1. (101)-oriented alpha-cristobalite SiO₂ with 4.9 Q3 Si-OH surface sites per nm², band of the C-C stretch of CH bonded to two C and Ru (mixed with the bend of CH bonded to two C and Ru; the higher in wavenumber of 2 such; 2 modes per cell) at the reacting site after the step O-H* + RuCpEt(CO)2 → O-Ru(C5H5)(CO)2* + C2H6, 1.6 nm² cell: r²SCAN+rVV10 (remark: such values missed their lab check in r2SCAN+rVV10; the product may have lower forms) intensity-weighted average harmonic wavenumber 1377 1/cm, harmonic wavenumber ν̃ of the deuterated analogue (D instead of H) 1335 1/cm
2. pristine Si(100) in the p(2×2) asymmetric-dimer structure, band of the rock of CH3 bonded to N (the highest in wavenumber of 3 such; 3 modes per cell) at the reacting site after the step HfCp(NMe2)3 → Hf(C5H5)(NMe2)2* + NMe2*, 1.2 nm² cell: r²SCAN+rVV10 (remark: the product may have lower forms) intensity-weighted average harmonic wavenumber 1245 1/cm, harmonic wavenumber ν̃ of the deuterated analogue (D instead of H) 1117 1/cm
3. amorphous InGaZnO₄ with 6.9 OH/nm², band of the rock of SiH3 bonded to O (mixed with the skeletal bend at SiH3 bonded to O; 2 modes per cell) at the reacting site before the step O-SiH3* + H2O → O-SiH2(OH)* + H2 (earlier: SiH3(NiPr2) binds at O-H and loses NiPr2 as HNiPr2), 1.2 nm² cell: rev-vdW-DF2 (remark: such values missed their lab check in r2SCAN+rVV10; one small patch, and a learned potential made the glass) intensity-weighted average harmonic wavenumber 703 1/cm
4. Mo(110) (clean), band of the rock of CH3 bonded to O (2 modes per cell) at the reacting site before the step OMe* + H* → MeOH (earlier: MeOH dissociates at a bond to H), 1.1 nm² cell: r²SCAN+rVV10 (remark: such values missed their lab check in r2SCAN+rVV10) intensity-weighted average harmonic wavenumber 1163 1/cm, harmonic wavenumber ν̃ of the deuterated analogue (D instead of H) 905 1/cm
5. (0001) surface of β-Si₃N₄ bearing 6.0 NH₂ and 6.0 NH per square nanometer, band of the antisymmetric N-H stretch of weakly hydrogen-bonded NH2 bonded to Si (one mode per cell) at the reacting site after the step N-HfCl3* + N2H4 → N-HfCl2(NHNH2)* + HCl (earlier: HfCl4 binds at N-H and loses Cl as HCl), 1.5 nm² cell: rev-vdW-DF2 (remark: such values missed their lab check in r2SCAN+rVV10; the product may have lower forms) wave number (harmonic) 3489 1/cm